Relaxed structures from a DFT study of these cases:
- P on Si's site with added H near the interface of HfO2/SiO2 on Si(001)
- P on Si's site near the interface of HfO2/SiO2 on Si(001)

They can include metastable forms and reference structures, such as a clean host or a free molecule. Learned potentials proposed many of the starting structures, and made any amorphous part.

A periodic cell (H5Hf33O130PSi121, charge +2), relaxed in r2SCAN:
290
Lattice="10.8885 0 0 0 10.8885 0 1.0762 -0.3654 37.9438" pbc="T T T"
O 2.84 2.768 0.171
Si 4.026 3.885 0.245
O 8.295 8.152 0.22
Si 9.45 9.294 0.219
Si 1.992 7.069 0.331
Si 1.578 1.761 0.384
Si 4.094 9.421 0.381
Si 7.509 1.823 0.52
Si 7.19 6.991 0.457
Si 9.182 3.607 0.565
Si 0.227 8.168 1.511
Si 2.822 0.088 1.588
Si 5.674 2.811 1.619
Si 8.482 0.049 1.685
Si 3.021 5.492 1.692
Si 5.621 8.221 1.711
Si 0.087 2.786 1.831
Si 8.303 5.402 1.772
Si 4.266 1.42 2.944
Si 1.552 4.183 3.034
Si 9.766 6.825 2.967
Si 1.515 9.561 2.954
Si 7.026 9.599 3.007
Si 6.927 4.118 3.132
Si 4.333 6.829 3.094
Si 9.775 1.318 3.171
Si 5.632 0.071 4.345
Si 2.899 8.221 4.338
Si 8.384 8.193 4.35
Si 8.344 2.725 4.426
Si 2.917 2.773 4.356
Si 0.192 5.502 4.407
Si 0.249 -0.032 4.468
Si 5.638 5.488 4.497
Si 1.516 6.909 5.72
Si 4.245 9.608 5.701
Si 1.592 1.405 5.76
Si 6.969 1.392 5.769
Si 4.26 4.116 5.785
Si 9.719 4.115 5.761
Si 7.038 6.838 5.787
Si 9.712 9.529 5.769
Si 8.343 0.011 7.101
Si 2.936 0.06 7.138
Si 5.619 2.747 7.138
Si 0.209 2.751 7.115
Si 2.833 5.497 7.059
Si 11.061 8.187 7.144
Si 5.652 8.279 7.058
Si 8.389 5.476 7.162
P 4.071 7.045 8.236
Si 9.736 1.348 8.473
Si 4.318 1.382 8.52
Si 7.066 4.027 8.488
Si 1.565 4.128 8.508
Si 9.751 6.814 8.533
Si 1.543 9.568 8.458
Si 7.022 9.552 8.524
H 4.924 6.168 9.127
Si 11.063 -0.021 9.841
Si 2.967 2.776 9.837
Si 2.905 8.236 9.837
Si 5.7 0.039 9.876
Si 8.393 2.665 9.879
Si 11.09 5.439 9.889
Si 8.385 8.174 9.88
Si 5.939 5.163 10.163
Si 1.582 1.367 11.085
Si 9.708 4.064 11.217
Si 1.609 6.789 11.204
Si 4.392 9.515 11.19
Si 7.048 1.338 11.311
Si 7.06 6.834 11.299
Si 9.722 9.526 11.282
Si 4.308 4.024 11.36
Si 2.983 0.052 12.41
Si 11.087 2.634 12.458
Si 8.384 5.413 12.64
Si 2.985 5.511 12.627
Si 11.143 8.159 12.58
Si 8.345 -0.062 12.72
Si 5.709 2.672 12.727
Si 5.686 8.169 12.667
Si 1.55 4.03 13.726
Si 1.684 9.591 13.764
Si 9.797 1.308 13.944
Si 4.288 1.256 13.972
Si 9.777 6.805 13.96
Si 7.023 4.095 14.081
Si 4.261 6.908 14.075
Si 7.017 9.467 14.188
Si 2.638 2.503 15.094
Si 10.972 5.162 15.113
Si 0.562 0.163 15.19
Si 8.749 2.938 15.235
Si 5.854 5.751 15.348
Si 3.281 8.756 15.262
Si 5.111 10.365 15.295
Si 8.267 7.834 15.488
O 1.568 1.379 15.6
O 9.872 4.06 15.678
O 7.088 6.741 15.74
H 0.881 5.796 16.182
O 3.057 3.331 16.412
O 8.205 2.147 16.542
O 11.206 10.22 16.571
H 5.395 -0.076 16.686
O 5.093 5.436 16.739
O 2.483 8.627 16.702
O 8.926 8.091 16.957
Si 1.284 9.346 17.575
O 6.492 3.575 17.806
Si 7.855 2.72 18.033
Si 2.591 3.375 17.978
O 10.034 5.901 17.965
O 1.069 3.977 18.073
Si 5.322 4.647 18.138
Si 9.788 7.484 18.222
O 11.227 8.225 18.238
O 2.679 1.88 18.549
O 9.227 3.47 18.496
O 3.838 4.196 18.637
Si 10.503 4.495 18.666
O 1.974 10.259 18.701
O 7.386 1.54 18.995
O 5.968 5.56 19.294
Si 2.075 0.763 19.545
O 8.993 7.726 19.627
O 0.574 1.286 19.888
O 6.66 10.079 19.978
O 10.727 4.766 20.222
Si 7.523 0.551 20.265
O 9.129 0.287 20.384
Si 6.396 5.195 20.824
O 2.948 0.589 20.877
Si 10.381 1.047 21.047
O 7.838 4.53 21.07
Si 9.196 8.001 21.227
Hf 5.993 8.819 21.332
O 5.286 4.164 21.436
O 6.393 6.676 21.502
O 10.379 8.962 21.543
O 7.094 1.202 21.665
O 3.254 5.763 21.655
Hf 9.717 4.476 21.846
O 10.026 2.433 21.883
O 4.14 8.238 21.852
O 9.32 6.593 22.077
O 1.546 7.702 22.139
O 7.865 8.592 22.053
O 2.857 3.147 22.164
Si 3.889 4.374 22.195
O 11.014 0.285 22.329
Si 3.011 7.193 22.358
O 5.374 10.299 22.582
Hf 3.157 1.044 22.803
O 11.295 4.827 23.141
Hf 0.688 9.238 23.11
Hf 7.583 6.659 23.339
O 2.574 9.963 23.28
Hf 6.577 0.858 23.554
O 4.907 1.978 23.591
O 1.582 1.82 23.722
O 3.837 4.613 23.849
O 6.47 5.029 23.812
O 8.86 4.876 23.94
Hf 10.429 1.546 23.956
O 8.405 1.998 24.004
O 3.346 7.223 24.034
O 5.875 7.638 24.021
Hf 4.426 9.209 24.13
Hf 1.843 3.836 24.171
O 11.46 7.836 24.648
Hf 10.429 6.042 24.734
O 10.631 10.609 24.727
O 8.732 7.467 24.787
O 6.21 10.157 24.897
O 3.707 0.351 25.044
Hf 7.499 3.621 25.008
Hf 5.036 5.94 24.976
O 10.994 3.085 25.25
O 1.378 5.489 25.464
O 6.581 1.683 25.553
Hf 4.54 2.218 25.725
O 2.711 3.019 25.894
O 5.584 4.027 25.921
Hf 2.15 7.328 26.002
O 3.709 8.784 26.026
O 6.694 6.285 26.313
O 3.756 6.037 26.501
O 8.595 9.78 26.518
O 9.784 6.001 26.605
Hf 6.812 -0.239 26.762
O 1.445 0.788 26.845
Hf 8.291 7.599 26.781
Hf 10.513 10.432 26.78
O 7.989 3.768 26.901
O 1.27 9.13 26.859
Hf 3.009 10.488 26.895
O 9.914 1.465 27.023
Hf 0.927 2.727 27.148
O 4.68 0.898 27.348
O 6.493 8.817 27.555
Hf 6.5 4.927 27.882
O 9.966 7.952 28.015
O 1.931 6.909 28.062
O 7.257 1.138 28.194
O 10.38 3.921 28.201
O 2.232 3.797 28.315
Hf 8.865 2.504 28.368
O 4.894 3.67 28.438
Hf 3.367 5.48 28.48
O 8.014 6.18 28.542
Hf 9.946 5.864 28.74
O 5.213 6.393 28.843
O 2.76 9.725 28.852
O 10.609 10.343 28.867
Hf 0.826 8.523 28.963
Hf 5.585 1.887 29.191
O 0.912 1.875 29.346
O 7.285 3.478 29.396
Hf 5.758 8.332 29.38
O 5.392 10.483 29.647
O 3.719 1.513 29.899
O 11.056 6.951 30.113
Hf 2.345 2.976 30.191
O 9.262 1.889 30.27
O 2.893 5.125 30.374
O 7.372 8.213 30.366
Hf 3.588 10.366 30.504
Hf 10.886 0.499 30.573
O 9.523 4.671 30.74
O 4.392 8.475 30.886
O 0.921 9.373 30.875
O 5.845 2.502 31.233
Hf 7.916 3.251 31.377
O 1.933 0.87 31.604
O 1.047 3.7 31.65
Si 7.699 8.419 31.932
Si 10.568 4.515 31.951
O 3.494 3.393 32.064
O 7.064 4.933 32.075
Hf 11.15 7.875 32.108
O 9.159 7.861 32.211
O 9.872 0.098 32.273
O 2.381 7.224 32.255
O 7.444 9.967 32.309
Hf 2.503 5.197 32.437
Si 4.82 2.607 32.498
O 7.804 1.727 32.643
O 11.222 5.826 32.619
O 3.205 9.85 32.698
O 6.489 7.601 32.753
Si 8.398 0.258 32.907
O 4.247 1.136 32.908
O 4.711 5.953 32.941
Hf 4.048 7.966 32.934
Si 2.736 0.485 32.984
O 9.757 3.603 33.066
Si 6.36 5.949 33.077
O 5.43 3.329 33.836
O 11.198 8.722 33.919
O 1.914 0.79 34.312
O 2.414 5.205 34.416
O 8.254 0.074 34.54
O 7.171 5.847 34.502
Si 9.971 3.452 34.712
O 3.408 7.633 34.816
O 11.493 2.899 35.084
O 8.784 2.526 35.275
Si 5.1 2.81 35.349
O 9.627 4.922 35.289
O 9.249 7.477 35.255
Si 10.751 8.144 35.336
Si 1.942 1.973 35.419
O 3.476 2.552 35.352
Si 8.474 6.068 35.445
Si 2.431 6.468 35.412
Si 7.8 1.256 35.532
O 6.188 1.59 35.533
O 11.82 7.003 35.759
O 5.424 3.824 36.603
O 10.786 9.242 36.585
O 1.843 1.287 36.901
O 2.867 5.898 36.892
O 8.137 0.788 37.048
O 7.853 6.005 36.962
H 5.823 9.624 37.119
H 10.774 3.693 37.204
O 4.072 7.928 37.885

A periodic cell (H5Hf33O130PSi121, charge +1, net moment 1 μB), relaxed in r2SCAN:
290
Lattice="10.8885 0 0 0 10.8885 0 1.0762 -0.3654 37.9438" pbc="T T T"
O 2.867 2.753 0.157
O 8.327 8.129 0.208
Si 9.472 9.282 0.236
Si 4.048 3.876 0.26
Si 1.603 1.753 0.4
Si 2.013 7.065 0.35
Si 4.115 9.412 0.4
Si 7.526 1.814 0.542
Si 7.215 6.978 0.474
Si 9.202 3.598 0.585
Si 0.25 8.164 1.538
Si 2.842 0.077 1.611
Si 5.692 2.802 1.641
Si 8.499 0.036 1.701
Si 3.043 5.483 1.707
Si 5.644 8.208 1.723
Si 0.115 2.784 1.848
Si 8.329 5.398 1.793
Si 4.286 1.41 2.968
Si 9.797 6.812 2.997
Si 1.538 9.553 2.983
Si 7.046 9.582 3.021
Si 6.944 4.119 3.148
Si 1.58 4.179 3.053
Si 4.352 6.826 3.111
Si 9.795 1.312 3.179
Si 5.649 0.044 4.36
Si 8.363 2.718 4.439
Si 2.947 2.777 4.387
Si 0.241 5.506 4.441
Si 2.915 8.207 4.377
Si 8.402 8.182 4.377
Si 0.268 -0.032 4.488
Si 5.654 5.485 4.52
Si 4.278 9.581 5.732
Si 1.617 1.399 5.778
Si 6.994 1.362 5.766
Si 4.29 4.111 5.82
Si 9.754 4.107 5.757
Si 7.052 6.837 5.816
Si 1.594 6.861 5.792
Si 9.747 9.511 5.785
Si 8.373 0.002 7.109
Si 5.672 2.732 7.138
Si 0.233 2.756 7.135
Si 5.653 8.252 7.123
Si 2.963 0.05 7.158
Si 2.957 5.504 7.18
Si 8.42 5.453 7.162
Si 0.209 8.169 7.16
Si 4.326 1.405 8.526
Si 9.74 1.359 8.474
Si 7.078 4.041 8.477
Si 1.583 4.133 8.521
Si 9.745 6.824 8.536
P 4.269 6.946 8.453
Si 1.567 9.555 8.474
Si 7.038 9.559 8.519
H 4.484 4.468 8.654
Si 5.456 5.263 9.668
Si 11.046 -0.04 9.837
Si 2.949 8.23 9.839
Si 5.699 0.043 9.876
Si 8.386 2.691 9.867
Si 2.948 2.772 9.874
Si 11.09 5.449 9.891
Si 8.328 8.14 9.895
Si 1.55 1.358 11.079
Si 6.861 6.73 11.109
Si 9.688 4.083 11.208
Si 1.612 6.807 11.2
Si 4.375 9.537 11.199
Si 7.04 1.358 11.297
Si 4.303 4.054 11.336
Si 9.688 9.509 11.257
Si 2.958 0.064 12.417
Si 11.06 2.644 12.452
Si 8.275 5.456 12.533
Si 2.968 5.502 12.628
Si 5.684 8.145 12.613
Si 11.115 8.159 12.567
Si 8.33 -0.059 12.703
Si 5.686 2.704 12.699
Si 1.523 4.035 13.722
Si 1.661 9.585 13.757
Si 4.279 1.283 13.948
Si 9.779 1.31 13.934
Si 9.704 6.79 13.887
Si 7.011 4.114 14.04
Si 4.249 6.918 14.05
Si 6.993 9.457 14.145
Si 2.623 2.51 15.082
Si 10.916 5.179 15.069
Si 0.553 0.171 15.183
Si 8.723 2.954 15.208
Si 3.271 8.759 15.245
Si 5.842 5.759 15.328
Si 5.095 10.376 15.258
Si 8.246 7.831 15.459
O 1.562 1.381 15.607
O 9.84 4.072 15.679
O 7.064 6.751 15.758
H 0.807 5.845 16.135
O 3.053 3.329 16.411
O 8.172 2.171 16.525
O 11.199 10.232 16.575
H 5.391 -0.079 16.653
O 5.09 5.424 16.728
O 2.482 8.635 16.702
O 8.926 8.088 16.933
Si 1.281 9.351 17.561
O 6.471 3.567 17.853
Si 7.845 2.722 18.02
Si 2.582 3.381 17.966
O 10.022 5.907 17.976
O 1.059 3.98 18.066
Si 5.305 4.654 18.131
Si 9.781 7.495 18.199
O 11.22 8.234 18.237
O 9.216 3.471 18.496
O 2.67 1.892 18.559
O 3.82 4.209 18.639
Si 10.493 4.495 18.65
O 1.965 10.26 18.703
O 7.409 1.524 18.982
O 5.946 5.573 19.294
Si 2.066 0.765 19.536
O 8.989 7.74 19.618
O 0.564 1.286 19.89
O 6.656 10.081 19.981
O 10.722 4.753 20.215
Si 7.52 0.554 20.261
O 9.121 0.276 20.414
Si 6.386 5.196 20.813
O 2.935 0.592 20.877
Si 10.379 1.044 21.051
O 7.83 4.536 21.071
Si 9.193 8.001 21.216
Hf 5.992 8.814 21.322
O 5.283 4.163 21.437
O 6.383 6.672 21.505
O 10.372 8.959 21.557
O 7.079 1.214 21.657
O 3.252 5.765 21.661
Hf 9.715 4.476 21.832
O 10.024 2.43 21.892
O 4.14 8.24 21.872
O 7.859 8.586 22.048
O 9.317 6.591 22.069
O 1.544 7.701 22.146
O 2.851 3.15 22.168
Si 3.888 4.374 22.195
O 11.022 0.286 22.333
Si 3.01 7.193 22.366
O 5.38 10.293 22.58
Hf 3.149 1.043 22.795
O 11.29 4.825 23.141
Hf 0.685 9.239 23.114
Hf 7.581 6.652 23.331
O 2.574 9.964 23.284
Hf 6.575 0.859 23.545
O 4.902 1.973 23.588
O 1.583 1.82 23.727
O 6.468 5.024 23.817
O 3.837 4.611 23.851
O 8.858 4.876 23.943
Hf 10.428 1.548 23.956
O 8.404 1.995 24.006
O 3.343 7.219 24.042
O 5.876 7.631 24.03
Hf 4.429 9.205 24.127
Hf 1.842 3.836 24.17
Hf 10.427 6.041 24.732
O 11.458 7.837 24.654
O 10.631 10.611 24.731
O 8.729 7.464 24.784
O 6.213 10.156 24.895
Hf 7.5 3.619 25.01
Hf 5.036 5.937 24.98
O 3.709 0.348 25.051
O 10.995 3.084 25.254
O 6.578 1.682 25.55
O 1.376 5.489 25.464
Hf 4.539 2.213 25.722
O 2.711 3.019 25.896
O 5.584 4.024 25.927
Hf 2.151 7.327 26.005
O 3.71 8.782 26.027
O 6.695 6.284 26.32
O 3.756 6.035 26.505
O 8.598 9.779 26.52
O 9.785 6.003 26.606
Hf 6.815 -0.237 26.758
O 1.45 0.786 26.849
Hf 8.294 7.597 26.78
Hf 10.517 10.431 26.784
O 7.991 3.767 26.904
O 1.274 9.129 26.863
Hf 3.014 10.485 26.898
O 9.919 1.463 27.029
Hf 0.933 2.726 27.151
O 4.684 0.9 27.35
O 6.494 8.822 27.556
Hf 6.503 4.926 27.887
O 9.969 7.952 28.016
O 1.934 6.909 28.065
O 7.26 1.14 28.192
O 10.384 3.922 28.202
O 2.236 3.799 28.317
Hf 8.87 2.504 28.372
O 4.899 3.674 28.45
Hf 3.372 5.481 28.486
O 8.019 6.18 28.546
Hf 9.951 5.865 28.744
O 5.218 6.397 28.846
O 2.767 9.725 28.858
O 10.615 10.342 28.871
Hf 0.83 8.522 28.968
Hf 5.591 1.886 29.198
O 0.92 1.876 29.35
O 7.292 3.479 29.401
Hf 5.763 8.335 29.385
O 5.399 10.488 29.654
O 3.724 1.513 29.901
O 11.061 6.95 30.114
Hf 2.353 2.978 30.196
O 9.269 1.888 30.271
O 2.899 5.125 30.378
O 7.378 8.215 30.369
Hf 3.595 10.367 30.512
Hf 10.894 0.5 30.578
O 9.533 4.671 30.743
O 4.4 8.477 30.889
O 0.927 9.373 30.88
O 5.851 2.503 31.236
Hf 7.924 3.251 31.385
O 1.94 0.868 31.608
O 1.055 3.699 31.654
Si 7.708 8.418 31.936
Si 10.576 4.513 31.956
O 3.503 3.393 32.067
O 7.072 4.934 32.078
Hf 11.161 7.876 32.122
O 9.169 7.858 32.207
O 9.88 0.1 32.276
O 2.392 7.222 32.258
O 7.456 9.965 32.314
Hf 2.512 5.195 32.449
Si 4.829 2.606 32.506
O 7.81 1.723 32.639
O 11.233 5.825 32.621
O 3.21 9.848 32.7
O 6.5 7.6 32.757
Si 8.407 0.258 32.916
O 4.255 1.131 32.9
O 4.723 5.953 32.946
Hf 4.056 7.964 32.946
Si 2.743 0.484 32.99
O 9.765 3.601 33.068
Si 6.373 5.948 33.087
O 5.441 3.325 33.842
O 11.202 8.724 33.924
O 1.925 0.787 34.318
O 2.431 5.207 34.421
O 8.265 0.075 34.546
O 7.184 5.845 34.507
Si 9.984 3.449 34.72
O 3.415 7.632 34.817
O 11.507 2.895 35.079
O 8.794 2.523 35.27
O 3.488 2.55 35.344
O 9.641 4.922 35.285
O 9.258 7.476 35.251
Si 10.758 8.144 35.348
Si 1.956 1.968 35.433
Si 5.114 2.807 35.362
Si 2.441 6.467 35.426
Si 7.813 1.254 35.547
O 6.2 1.584 35.529
Si 8.486 6.066 35.459
O 11.825 6.995 35.747
O 5.441 3.82 36.609
O 10.804 9.236 36.593
O 1.864 1.284 36.909
O 2.876 5.902 36.9
O 7.871 5.998 36.97
O 8.154 0.79 37.056
H 5.835 9.618 37.133
H 10.777 3.672 37.212
O 4.098 7.917 37.888

A periodic cell (H5Hf33O130PSi121, charge +2), relaxed in r2SCAN:
290
Lattice="10.8885 0 0 0 10.8885 0 1.0762 -0.3654 37.9438" pbc="T T T"
O 2.847 2.753 0.181
O 8.315 8.133 0.23
Si 9.464 9.282 0.229
Si 4.034 3.871 0.251
Si 2.001 7.068 0.331
Si 1.582 1.751 0.388
Si 4.099 9.421 0.379
Si 7.51 1.807 0.522
Si 7.199 6.981 0.465
Si 9.167 3.599 0.558
Si 0.241 8.16 1.516
Si 2.822 0.075 1.591
Si 5.676 2.79 1.62
Si 8.491 0.04 1.684
Si 3.033 5.487 1.68
Si 5.633 8.224 1.701
Si 0.073 2.779 1.811
Si 8.31 5.397 1.778
Si 4.276 1.395 2.952
Si 1.524 4.197 2.996
Si 9.781 6.815 2.982
Si 1.527 9.548 2.968
Si 7.032 9.597 3.013
Si 6.936 4.095 3.126
Si 4.335 6.838 3.083
Si 9.782 1.312 3.172
Si 2.854 2.746 4.29
Si 8.396 8.195 4.35
Si 5.621 0.028 4.372
Si 8.362 2.725 4.426
Si 0.216 5.506 4.425
Si 2.911 8.211 4.357
Si 0.261 -0.036 4.469
Si 5.694 5.523 4.467
Si 4.054 4.317 5.568
Si 7.036 1.32 5.747
Si 1.603 1.389 5.778
Si 9.746 4.103 5.761
Si 1.55 6.902 5.765
Si 7.067 6.853 5.81
Si 4.272 9.544 5.757
Si 9.745 9.507 5.775
H 4.723 3.212 6.488
Si 2.957 0.03 7.146
Si 8.387 -0.025 7.117
Si 0.218 2.74 7.122
Si 8.421 5.47 7.148
Si 5.662 8.205 7.144
Si 2.863 5.541 7.162
Si 11.081 8.18 7.162
Si 5.858 2.517 7.357
Si 9.728 1.364 8.483
Si 1.569 4.108 8.514
Si 7.041 4.142 8.526
P 4.303 6.824 8.489
Si 9.758 6.813 8.547
Si 1.581 9.534 8.484
Si 7.04 9.539 8.534
Si 4.302 1.316 8.6
Si 11.07 -0.023 9.844
Si 5.718 -0.004 9.924
Si 8.364 2.707 9.881
Si 2.964 2.785 9.861
Si 11.1 5.438 9.899
Si 5.634 5.468 9.883
Si 2.961 8.179 9.861
Si 8.388 8.174 9.896
Si 1.565 1.378 11.093
Si 9.695 4.083 11.225
Si 1.598 6.803 11.224
Si 6.991 6.838 11.242
Si 4.374 9.507 11.231
Si 7.04 1.363 11.317
Si 4.304 4.114 11.296
Si 9.717 9.542 11.285
Si 2.965 0.069 12.412
Si 11.067 2.649 12.461
Si 8.328 5.448 12.591
Si 2.966 5.52 12.639
Si 11.125 8.175 12.585
Si 8.341 -0.04 12.723
Si 5.686 2.737 12.675
Si 5.688 8.175 12.678
Si 1.529 4.041 13.735
Si 1.673 9.601 13.768
Si 4.279 1.307 13.937
Si 9.733 6.815 13.931
Si 9.792 1.321 13.955
Si 7.011 4.116 14.061
Si 4.255 6.919 14.083
Si 7.011 9.487 14.188
Si 2.628 2.517 15.091
Si 10.935 5.188 15.095
Si 0.558 0.173 15.194
Si 8.727 2.956 15.22
Si 5.846 5.761 15.348
Si 3.281 8.777 15.255
Si 5.101 10.41 15.266
Si 8.255 7.846 15.486
O 1.575 1.38 15.604
O 9.841 4.084 15.67
O 7.071 6.76 15.748
H 0.842 5.836 16.158
O 3.056 3.339 16.411
O 8.177 2.168 16.527
O 11.2 10.231 16.576
H 5.379 -0.025 16.657
O 5.095 5.431 16.74
O 2.489 8.649 16.7
O 8.929 8.097 16.951
Si 1.284 9.355 17.574
O 6.469 3.562 17.834
Si 7.844 2.72 18.028
Si 2.582 3.384 17.974
O 10.027 5.907 17.966
O 1.058 3.981 18.06
Si 5.311 4.649 18.144
Si 9.788 7.492 18.217
O 11.23 8.228 18.232
O 2.672 1.89 18.549
O 9.216 3.475 18.486
O 3.821 4.21 18.64
Si 10.494 4.497 18.659
O 1.97 10.266 18.704
O 7.403 1.522 18.981
O 5.96 5.566 19.296
Si 2.071 0.772 19.544
O 8.995 7.735 19.624
O 0.569 1.292 19.889
O 6.66 10.076 19.978
O 10.722 4.759 20.216
Si 7.524 0.549 20.263
O 9.128 0.281 20.397
Si 6.393 5.196 20.823
O 2.946 0.596 20.876
Si 10.381 1.047 21.05
O 7.836 4.531 21.07
Si 9.196 8.003 21.226
Hf 5.993 8.817 21.331
O 5.284 4.164 21.436
O 6.391 6.675 21.504
O 10.379 8.963 21.548
O 7.088 1.208 21.658
O 3.254 5.764 21.657
Hf 9.716 4.476 21.843
O 10.025 2.433 21.887
O 4.141 8.239 21.858
O 9.319 6.593 22.073
O 1.546 7.702 22.142
O 7.864 8.591 22.053
O 2.854 3.149 22.166
Si 3.889 4.374 22.196
O 11.02 0.287 22.331
Si 3.011 7.194 22.362
O 5.377 10.298 22.581
Hf 3.154 1.046 22.802
O 11.294 4.828 23.141
Hf 0.688 9.239 23.113
Hf 7.583 6.658 23.338
O 2.575 9.964 23.28
Hf 6.577 0.86 23.549
O 4.905 1.977 23.59
O 1.583 1.821 23.726
O 6.47 5.028 23.813
O 3.837 4.613 23.85
O 8.86 4.877 23.94
Hf 10.429 1.547 23.957
O 8.405 1.998 24.004
O 3.346 7.222 24.037
O 5.876 7.637 24.024
Hf 4.428 9.209 24.13
Hf 1.843 3.837 24.171
Hf 10.43 6.042 24.734
O 11.46 7.836 24.65
O 10.631 10.61 24.728
O 8.733 7.466 24.787
O 6.212 10.158 24.895
O 3.708 0.35 25.047
Hf 7.5 3.62 25.009
Hf 5.036 5.94 24.978
O 10.994 3.087 25.252
O 1.378 5.489 25.465
O 6.58 1.683 25.552
Hf 4.54 2.217 25.724
O 2.711 3.02 25.895
O 5.585 4.027 25.924
Hf 2.151 7.328 26.004
O 3.71 8.784 26.028
O 6.696 6.284 26.315
O 3.756 6.037 26.503
O 8.597 9.779 26.519
O 9.784 6 26.606
Hf 6.814 -0.239 26.76
O 1.447 0.788 26.847
Hf 8.293 7.598 26.781
Hf 10.515 10.432 26.781
O 7.99 3.766 26.903
O 1.272 9.129 26.861
Hf 3.011 10.487 26.896
O 9.916 1.465 27.025
Hf 0.929 2.727 27.148
O 4.681 0.899 27.35
O 6.495 8.817 27.555
Hf 6.5 4.926 27.883
O 9.967 7.95 28.017
O 1.93 6.907 28.064
O 7.258 1.138 28.193
O 10.381 3.92 28.204
O 2.232 3.796 28.317
Hf 8.867 2.503 28.369
O 4.895 3.67 28.442
Hf 3.368 5.48 28.482
O 8.015 6.178 28.545
Hf 9.947 5.863 28.741
O 5.214 6.393 28.844
O 2.762 9.723 28.855
O 10.611 10.341 28.868
Hf 0.827 8.521 28.965
Hf 5.587 1.886 29.192
O 0.914 1.874 29.349
O 7.286 3.476 29.399
Hf 5.761 8.33 29.381
O 5.394 10.48 29.648
O 3.721 1.51 29.902
O 11.055 6.949 30.116
Hf 2.348 2.974 30.192
O 9.262 1.885 30.273
O 2.896 5.124 30.377
O 7.375 8.209 30.368
Hf 3.592 10.363 30.505
Hf 10.887 0.498 30.574
O 9.524 4.667 30.745
O 4.396 8.472 30.889
O 0.922 9.371 30.878
O 5.847 2.499 31.236
Hf 7.917 3.247 31.379
O 1.935 0.867 31.606
O 1.05 3.698 31.652
Si 7.701 8.416 31.934
Si 10.57 4.511 31.954
O 3.496 3.391 32.068
O 7.068 4.929 32.082
Hf 11.152 7.873 32.111
O 9.161 7.859 32.216
O 9.874 0.095 32.275
O 2.384 7.222 32.257
O 7.445 9.965 32.309
Hf 2.505 5.194 32.438
Si 4.823 2.604 32.501
O 7.807 1.725 32.648
O 11.224 5.823 32.622
O 3.208 9.847 32.7
O 6.492 7.599 32.757
Si 8.4 0.255 32.908
O 4.248 1.134 32.912
O 4.714 5.95 32.945
Hf 4.05 7.963 32.935
Si 2.739 0.482 32.985
O 9.763 3.597 33.071
Si 6.364 5.947 33.082
O 5.432 3.325 33.841
O 11.201 8.716 33.925
O 1.918 0.785 34.315
O 2.418 5.201 34.418
O 8.258 0.067 34.541
O 7.172 5.845 34.508
Si 9.975 3.446 34.716
O 3.41 7.63 34.818
O 11.497 2.894 35.091
O 8.79 2.517 35.282
O 9.629 4.916 35.292
O 9.253 7.472 35.264
Si 10.755 8.138 35.342
Si 1.946 1.966 35.423
O 3.479 2.547 35.36
Si 5.104 2.802 35.351
Si 2.435 6.464 35.413
Si 7.804 1.248 35.532
O 6.191 1.581 35.532
Si 8.477 6.063 35.451
O 11.824 6.997 35.765
O 5.431 3.81 36.611
O 10.792 9.235 36.594
O 1.85 1.276 36.904
O 2.874 5.894 36.893
O 8.135 0.775 37.049
O 7.859 5.997 36.97
H 5.827 9.632 37.121
H 10.757 3.688 37.198
O 4.082 7.926 37.88
